Simulation summary

ZnTe [F-43m], (100) surface, 18.3 Å slab, relaxed in the 1×1 cell, cut between atomic planes 1.53 Å apart, with Zn outermost on one side and Te on the other, on the side cut with Te outermost, for the outermost Te atom
functional: r2SCAN
remark: the clean faces are a reconstruction, which may need heat to form; may depend on the slab's thickness
outward displacement from the ideal bulk position: 0.01 Å
in-plane shift Δr_∥ from the bulk lattice site: 0.00 Å
q_Bader: -0.34 e
minimum Te-Zn distance: 2.613 Å

TiSi (titanium monosilicide) [Pnma], (110)-oriented surface, FeB-type structure, axes b < c < a, 15.9 Å slab, relaxed in the 1×1 cell, cut between atomic planes 0.47 Å apart, with Ti outermost on both sides, for the Ti atom 1.36 Å below the outermost atom
functional: r2SCAN
outward displacement from the ideal bulk position: -0.05 Å
in-plane shift Δr_∥ from the bulk lattice site: 0.06 Å
q_Bader: 1.24 e
minimum Ti-Si distance: 2.542 Å

SrO [Fm-3m], (110) surface, 16.4 Å slab, relaxed in the 1×1 cell, cut between atomic planes 1.82 Å apart, with Sr and O outermost on both sides, for the O atom 0.10 Å below the outermost atom
functional: r2SCAN
outward displacement from the ideal bulk position: -0.21 Å
in-plane shift Δr_∥ from the bulk lattice site: 0.00 Å
q_Bader: -1.53 e
minimum O-Sr distance: 2.404 Å

AlN (aluminum nitride) [P63mc], (10-14)-oriented surface, wurtzite structure, 18.1 Å slab, relaxed in the 1×1 cell, cut between atomic planes 0.38 Å apart, with Al outermost on both sides, on one of the slab's two faces, for the Al atom 0.42 Å below the outermost atom
functional: r2SCAN
remark: the clean faces are a reconstruction, which may need heat to form; may depend on the slab's thickness
outward displacement from the ideal bulk position: 0.16 Å
in-plane shift Δr_∥ from the bulk lattice site: 1.79 Å
q_Bader: 2.34 e
minimum Al-N distance: 1.795 Å
magnetic moment on the atom: 0.00 μ_B